{"compound": "clean Cu(111)", "system": "surface Cu atom (bonded to 9 Cu, and to I of the adsorbate; level with the adsorbate-free surface's top heavy atom; one of 5 alike) beside reacted SiH2I2 (split into H2ISi (on Cu) and I (on Cu)), θ = 1.14 nm⁻²", "method": "RPBE ΔSCF on r2SCAN+rVV10 geometries", "remark": "its lab check passed, but had no case like this; other products may be lower", "binding energy of the Cu 2p3/2 photoemission line (zero at the Fermi level, calibrated using one measured line) [eV]": 932.71, "Cu 2p3/2 binding energy shift relative to the substrate peak [eV]": -0.10}
{"compound": "Si2ON2", "space_group": "Cmc21", "system": "vanadium (V, which isn't a vacancy) on Si's site", "method": "DFT-HSE06", "remark": "this method missed its lab check on levels", "ZPL (h⁺ capture at q = -1) [eV]": 3.30, "structural relaxation energy after a defect of charge -1 captures a hole [eV]": 0.93, "⟨ħω⟩ (h⁺ capture, initial q = -1) [meV]": 105, "lower bound on the Huang–Rhys factor S for hole capture in charge state -1": 8.8, "classical NMP hole-capture barrier (initial charge state -1) [eV]": 1.53, "PL peak position for radiative hole capture by the -1 charge state [eV]": 2.38}
{"compound": "cubic Laves phase TaCr₂", "system": "r2SCAN lattice parameters and atomic positions", "method": "PBEsol + Boltzmann transport with a constant mean free path", "remark": "the same calculation in r2SCAN missed its lab check", "low-field ordinary Hall constant at 295 K (positive if hole-like) [×10⁻¹⁰ m³/C]": 0.905}
{"compound": "regular Si–O bond near the a-SiO₂/a-InGaZnO₄ interface (model 2)", "system": "0.8 Å into the amorphous SiO2 from interface 2, total charge 0, reaction: Si-O + H2O → Si-OH + H-O", "method": "HISS", "remark": "one path at one site in one model; an end point may not be fully relaxed; more than one step, with one saddle converged; not checked against measurements", "transition-state energy relative to the isolated neutral site and gas-phase H₂O [eV]": 1.24}
{"compound": "bare Rh(111)", "system": "Cl atom (bonded to Ta) of intact adsorbed TaCl5, coverage 1.01 per nm²", "method": "r2SCAN+rVV10", "Cl–Ta bond length [Å]": 2.36, "vertical position with respect to the top non-H surface atom prior to adsorption [Å]": 4.5}
{"compound": "a-InGaZnO₄ obtained at a quenching rate of 270 K ps⁻¹", "system": "O atom (neighbours Ga at 1.81 Å (which has 4 O), Ga at 1.82 Å (4 O), Zn at 2.00 Å (4 O); 2.37 Å from the defect) at an O vacancy (charge +2; the missing O was bonded to 1 In, 1 Ga and 1 Zn; nearest metals Zn at 2.0 Å, In at 2.3 Å, Ga at 2.5 Å, Zn at 3.1 Å and In at 3.3 Å)", "method": "HSE06 on r2SCAN geometries", "remark": "such values missed their lab check; a learned potential made the glass", "¹⁷O quadrupolar coupling constant C_Q [MHz]": 5.24, "EFG asymmetry parameter η": 0.53}
{"compound": "C", "space_group": "No. 227", "system": "lithium interstitial defect (Liᵢ)", "method": "G0W0 from r2SCAN + r2SCAN relaxation energies", "remark": "the carriers may be the host's own; a lower state may be missing; the host's gap may be too narrow; not converged with the cell's size; not checked against measurements", "trap level Et − Ev (1+/0) [eV]": 5.12}
{"compound": "gas-phase ion-pair formation e⁻ + Co(OMe) → Co⁺ + OCH3⁻ + e⁻", "method": "ωB97M-V//ωB97X-D3(BJ)", "remark": "not checked against measurements; a ground state's spin is unsure; spin-contaminated", "thermodynamic threshold energy at 0 K [eV]": 8.88}